DFT results

Compound, Space group, System, Method, Surface energy [J/m2]
monoclinic CaIn3Bi2, "C2/c, No. 15", "(1 0 0) slab, 10.6 Å thick", PBEsol, 0.49